PET-MAD-S 1.6 (machine-learned potential) predicts that sphalerite-type CdSe (+2.4% (001) biaxial strain) has an elastic strain energy of 4.360 meV/atom and an avg. in-plane stress (+ = tension) of 0.984 GPa.